First-principles data

Within vdW-DF-C09, the (001) surface of Sr5Sn2 (C2/c) (4.2 Å film) (remark: doubtful: it includes the strain energy of another functional's geometry) is found to have a surface energy σ of 0.70 J m-2. Within HSEsol, the monoclinic Cu1 Ga3 In1 (010) surface (P21/m) (thickness t = 3.9 Å) (remark: doubtful: it includes the strain energy of another functional's geometry) is found to have a surface energy σ of 0.80 J m-2. The (100) surface of Ba3Al2Sn2 (Immm) (9.1 Å film) was studied in PET-OMAD-S (machine-learned potential), where its surface energy σ equals 0.66 J m-2. Within hybrid DFT (HSE06), the monoclinic Cu1 F6 Ni1 Sr1 (100) surface (C2) (thickness t = 5.4 Å) is found to have a surface energy σ of 0.39 J m-2. the tetragonal In1 Pu1 (110) surface (P4/mmm) (thickness t = 11.0 Å) was studied in DFT (PBEsol), where its surface energy σ equals 1.09 J m-2. the trigonal Cu1 In2 Ni1 Pd1 (11-20) surface (P3m1) (thickness t = 6.4 Å) was studied in hybrid DFT (HSE06) (remark: doubtful: it includes the strain energy of another functional's geometry), where its surface energy σ equals 1.04 J m-2. Within DFT (r2SCAN), the tetragonal Cd2 Ge1 P4 Sn1 (100) surface (I-4) (thickness t = 11.6 Å) is found to have a surface energy σ of 0.80 J m-2. Within DFT (PBEsol), the orthorhombic Cu1 Ru6 Ta5 (001) surface (Immm) (thickness t = 19.7 Å) is found to have a surface energy σ of 2.67 J m-2. Within hybrid DFT (HSE06), the hexagonal Al1 As2 Zr6 (10-10) surface (P-62m) (thickness t = 19.0 Å) (remark: doubtful: it includes the strain energy of another functional's geometry) is found to have a surface energy σ of 1.79 J m-2. The (001) surface of Rb2VSe5 (C2) (9.8 Å film) was studied in r2SCAN+rVV10 (remark: not the ground state; doubtful: it includes the strain energy of another functional's geometry), where its surface energy σ equals 0.37 J m-2. The (100) surface of AgZn2AlSe4 (I-42m) (14.4 Å film) was studied in vdW-DF-cx (remark: doubtful: it includes the strain energy of another functional's geometry), where its surface energy σ equals 0.82 J m-2. the tetragonal Cs2 F4 V1 (001) surface (I4/mmm) (thickness t = 14.6 Å) was studied in r2SCAN+D3(BJ)-ATM (remark: not the ground state), where its surface energy σ equals 0.18 J m-2.